Computed values

We ran r²SCAN+D3(BJ) on HgCu2SiS3Se(010) surface in Cm (t_film = 7.8 Å) and found that its VBM depth below vacuum is 5.87 eV.